Simulation summary

| crystal | space group | functional | remark | result |
|---|---|---|---|---|
| Sr3SeTeS | C2/m | PBEsol | doubtful: it relaxed to a cell whose proportions differ from the given one's by over 8% | hole mass (harmonic mean over directions) 0.392 m_e; energy of mixing from Sr3SeTe2 and Sr3SeS2 in the P-3m1 structure 37.66 meV/atom |
| FrKCl2 | R-3m | PBEsol+SOC | doubtful | hole mass (harmonic mean over directions) 1.410 m_e |
| strontium magnesium bismuth phosphide (Sr4Mg2Bi3P) | Cm, no. 8 | PBEsol | - | hole mass (harmonic mean over directions) 0.188 m_e; shear modulus (Hill average) 19.22 GPa; Young's modulus (Hill average) 48.66 GPa; highest zone-centre vibration of the computed cell 250.9 cm⁻¹; energy of mixing from Sr2MgBi2 and Sr2MgP2 in the Cmc21 structure 18.14 meV/atom; Poisson's ratio (Hill average) 0.266 |
| potassium barium cadmium telluride (K2BaCd2Te4) | C2/m, no. 12 | PBEsol | doubtful | hole mass (harmonic mean over directions) 0.656 m_e |
| CsRbIn2Br4 | C2 | r²SCAN | - | hole mass (harmonic mean over directions) 0.719 m_e; energy of mixing from CsInBr2 and RbInBr2 in the C2/c structure 4.644 meV/atom |
| Cs3GaAs2 | C2/c | PBEsol | - | hole mass (harmonic mean over directions) 1.520 m_e; highest zone-centre vibration of the computed cell 374.0 cm⁻¹ |
| Mg2Ge2SbAs2P | C2, no. 5 | HSE12 | - | hole mass (harmonic mean over directions) 0.222 m_e; energy of mixing from MgGeSbAs and MgGeAsP in the I212121 structure 1.266 meV/atom |
| RbCdBiBr5Cl | P1 | PBEsol | doubtful | hole mass (harmonic mean over directions) 5.219 m_e |